At the rev-vdW-DF2 level, a P_S center in Ga2SeS in P-6m2 (12.5% P doping) (remark: doubtful: the moment doesn't fit the electron count, so bands are partly filled on this k-mesh) shows a net spin moment of the cell of 0.556 μB and a largest spin moment on one atom of 0.059 μB.